Simulation summary

Within DD-r²SCAN, a pair made of Mg replacing Al and an O vacancy defect in rhombohedral perovskite lanthanum aluminium oxide (ground-state structure at each charge state q) (remark: rough, as the host's stress is far from linear; the supercell may bias an open shell's anisotropy; not checked against measurements) is found to have a slope of the formation energy with tensile biaxial strain in the (001) plane (charge 0) of -99 meV/%, a slope of the formation energy with tensile strain under uniaxial stress along [100] (charge 0, minimum over orientations) of -62 meV/% and a slope of the formation energy with tensile strain under uniaxial stress along [100] (charge 0, maximum over orientations) of -2 meV/%.

A pair made of F replacing O and Ti replacing Zr in m-zirconium(IV) oxide (ground-state structure at each charge state q) was studied in DD-r²SCAN (remark: the supercell may bias an open shell's anisotropy; not checked against measurements), where its slope of the formation energy with tensile biaxial strain in the (001) plane (charge 0) equals 42 meV/% and its slope of the formation energy with tensile strain under uniaxial stress along [100] (charge 0) equals 9 meV/%.

Within r²SCAN, a pair made of Zn replacing Al and an Al vacancy defect in α-aluminum(III) oxide (R-3c, #167) (ground-state structure at each charge state q) (remark: the pair may not be bound; the supercell may bias an open shell's anisotropy; not checked against measurements) is found to have a slope of the formation energy with tensile biaxial strain in the (001) plane (charge -3, Fermi level at the valence band top) of -437 meV/%, a slope of the formation energy with tensile strain under uniaxial stress along [100] (charge -3, Fermi level at the valence band top, minimum over orientations) of -173 meV/% and a slope of the formation energy with tensile strain under uniaxial stress along [100] (charge -3, Fermi level at the valence band top, maximum over orientations) of -142 meV/%.

Ni on Hf's site in HfSiO4 (I41/amd) (in its lowest form at each charge) was studied in HSE (remark: the supercell may bias an open shell's anisotropy; not checked against measurements), where its slope of the formation energy with tensile biaxial strain in the (001) plane (charge -1, Fermi level at the valence band top) equals 97 meV/%, its slope of the formation energy with tensile strain under uniaxial stress along [100] (charge -1, Fermi level at the valence band top, minimum over orientations) equals 29 meV/% and its slope of the formation energy with tensile strain under uniaxial stress along [100] (charge -1, Fermi level at the valence band top, maximum over orientations) equals 63 meV/%.

Within DD-r²SCAN, Al on Si's site next to S on O's site in α-quartz SiO2 (P3221) (in its lowest form at each charge) (remark: the supercell may bias an open shell's anisotropy; not checked against measurements) is found to have a slope of the formation energy with tensile biaxial strain in the (001) plane (charge 0) of -102 meV/%, a slope of the formation energy with tensile strain under uniaxial stress along [100] (charge 0, minimum over orientations) of -81 meV/% and a slope of the formation energy with tensile strain under uniaxial stress along [100] (charge 0, maximum over orientations) of -7 meV/%.

A pair made of N replacing O and Sc replacing Mg in magnesium monoxide (MgO) (ground-state structure at each charge state q) was studied in HSE (remark: the pair may not be bound; the supercell may bias an open shell's anisotropy; not checked against measurements), where its slope of the formation energy with tensile biaxial strain in the (001) plane (charge +2, Fermi level at the valence band top, minimum over orientations) equals -156 meV/%, its slope of the formation energy with tensile biaxial strain in the (001) plane (charge +2, Fermi level at the valence band top, maximum over orientations) equals -149 meV/%, its slope of the formation energy with tensile strain under uniaxial stress along [110] (charge +2, Fermi level at the valence band top, minimum over orientations) equals -75 meV/% and its slope of the formation energy with tensile strain under uniaxial stress along [110] (charge +2, Fermi level at the valence band top, maximum over orientations) equals -71 meV/%.

A pair made of Ti replacing Hf and an O vacancy defect in monoclinic hafnium(IV) oxide (P2_1/c, #14) (ground-state structure at each charge state q) was studied in r²SCAN (remark: the supercell may bias an open shell's anisotropy; not checked against measurements), where its slope of the formation energy with tensile biaxial strain in the (001) plane (charge +1, Fermi level at the valence band top) equals 86 meV/% and its slope of the formation energy with tensile strain under uniaxial stress along [100] (charge +1, Fermi level at the valence band top) equals 39 meV/%.

Within DD-r²SCAN, a pair made of Hf replacing La and Sr replacing La in hexagonal lanthanum sesquioxide (ground-state structure at each charge state q) (remark: unreliable, as a carrier is only weakly bound; depends on the cell's size; not checked against measurements) is found to have a slope of the formation energy with tensile biaxial strain in the (001) plane (charge -2, Fermi level at the valence band top) of -18 meV/%, a slope of the formation energy with tensile strain under uniaxial stress along [100] (charge -2, Fermi level at the valence band top, minimum over orientations) of -12 meV/% and a slope of the formation energy with tensile strain under uniaxial stress along [100] (charge -2, Fermi level at the valence band top, maximum over orientations) of 6 meV/%.

Within DD-r²SCAN, a pair made of La replacing Zr and Ti replacing Hf in ordered Hf0.5Zr0.5O2 (Pc, #7) (alloy with ordered site occupancies, energetically preferred defect structure taken separately for each charge) (remark: the supercell may bias an open shell's anisotropy; not checked against measurements) is found to have a slope of the formation energy with tensile biaxial strain in the (001) plane (charge -2, Fermi level at the valence band top) of -227 meV/% and a slope of the formation energy with tensile strain under uniaxial stress along [100] (charge -2, Fermi level at the valence band top) of -27 meV/%.

Within DD-r²SCAN, a pair made of Fe replacing Ga and Si replacing Ga in beta-gallium sesquioxide (ground-state structure at each charge state q) (remark: the supercell may bias an open shell's anisotropy; not checked against measurements) is found to have a slope of the formation energy with tensile biaxial strain in the (001) plane (charge 0) of -37 meV/% and a slope of the formation energy with tensile strain under uniaxial stress along [100] (charge 0) of -11 meV/%.

A pair made of Ga replacing In and Mo replacing In in bixbyite diindium trioxide (Ia-3, #206) (ground-state structure at each charge state q) was studied in r²SCAN (remark: the supercell may bias an open shell's anisotropy; not checked against measurements), where its slope of the formation energy with tensile biaxial strain in the (001) plane (charge +2, Fermi level at the valence band top, minimum over orientations) equals 90 meV/%, its slope of the formation energy with tensile biaxial strain in the (001) plane (charge +2, Fermi level at the valence band top, maximum over orientations) equals 128 meV/%, its slope of the formation energy with tensile strain under uniaxial stress along [110] (charge +2, Fermi level at the valence band top, minimum over orientations) equals 12 meV/% and its slope of the formation energy with tensile strain under uniaxial stress along [110] (charge +2, Fermi level at the valence band top, maximum over orientations) equals 56 meV/%.

La on Ca's site next to La on Ca's site in CaF2 (Fm-3m) (in its lowest form at each charge) was studied in HSE (remark: the spin is unsure; the supercell may bias an open shell's anisotropy; not checked against measurements), where its slope of the formation energy with tensile biaxial strain in the (001) plane (charge 0, minimum over orientations) equals -220 meV/%, its slope of the formation energy with tensile biaxial strain in the (001) plane (charge 0, maximum over orientations) equals -100 meV/%, its slope of the formation energy with tensile strain under uniaxial stress along [110] (charge 0, minimum over orientations) equals -58 meV/% and its slope of the formation energy with tensile strain under uniaxial stress along [110] (charge 0, maximum over orientations) equals 7 meV/%.

Mo replacing Sn in rutile tin(IV) oxide (P4_2/mnm, #136) (ground-state structure at each charge state q) was studied in DD-r²SCAN (remark: the supercell may bias an open shell's anisotropy; not checked against measurements), where its slope of the formation energy with tensile biaxial strain in the (001) plane (charge 0) equals 36 meV/% and its slope of the formation energy with tensile strain under uniaxial stress along [100] (charge 0) equals 7 meV/%.

Within HSE, a pair made of Mg replacing Si and Ti replacing Si in beta-trisilicon tetranitride (ground-state structure at each charge state q) (remark: the supercell may bias an open shell's anisotropy; not checked against measurements) is found to have a slope of the formation energy with tensile biaxial strain in the (001) plane (charge -1, Fermi level at the valence band top) of -359 meV/%, a slope of the formation energy with tensile strain under uniaxial stress along [100] (charge -1, Fermi level at the valence band top, minimum over orientations) of -127 meV/% and a slope of the formation energy with tensile strain under uniaxial stress along [100] (charge -1, Fermi level at the valence band top, maximum over orientations) of -84 meV/%.

A pair made of N replacing O and a Sc vacancy defect in cubic scandium sesquioxide (ground-state structure at each charge state q) was studied in HSE (remark: the supercell may bias an open shell's anisotropy; not checked against measurements), where its slope of the formation energy with tensile biaxial strain in the (001) plane (charge +1, Fermi level at the valence band top, minimum over orientations) equals -40 meV/%, its slope of the formation energy with tensile biaxial strain in the (001) plane (charge +1, Fermi level at the valence band top, maximum over orientations) equals 32 meV/%, its slope of the formation energy with tensile strain under uniaxial stress along [110] (charge +1, Fermi level at the valence band top, minimum over orientations) equals -24 meV/% and its slope of the formation energy with tensile strain under uniaxial stress along [110] (charge +1, Fermi level at the valence band top, maximum over orientations) equals 48 meV/%.

Rh on Ge's site in rutile GeO2 (P42/mnm) (in its lowest form at each charge) was studied in r²SCAN (remark: the supercell may bias an open shell's anisotropy; not checked against measurements), where its slope of the formation energy with tensile biaxial strain in the (001) plane (charge +1, Fermi level at the valence band top) equals -37 meV/% and its slope of the formation energy with tensile strain under uniaxial stress along [100] (charge +1, Fermi level at the valence band top) equals -10 meV/%.

Within HSE, a pair made of B replacing Si and P replacing Si in sinoite (disilicon dinitride oxide) (ground-state structure at each charge state q) (remark: the supercell may bias an open shell's anisotropy; not checked against measurements) is found to have a slope of the formation energy with tensile biaxial strain in the (001) plane (charge +1, Fermi level at the valence band top) of 285 meV/% and a slope of the formation energy with tensile strain under uniaxial stress along [100] (charge +1, Fermi level at the valence band top) of 126 meV/%.

Ti replacing Y in C-type yttrium sesquioxide (ground-state structure at each charge state q) was studied in HSE (remark: the supercell may bias an open shell's anisotropy; not checked against measurements), where its slope of the formation energy with tensile biaxial strain in the (001) plane (charge 0) equals 100 meV/%, its slope of the formation energy with tensile strain under uniaxial stress along [110] (charge 0, minimum over orientations) equals 35 meV/% and its slope of the formation energy with tensile strain under uniaxial stress along [110] (charge 0, maximum over orientations) equals 45 meV/%.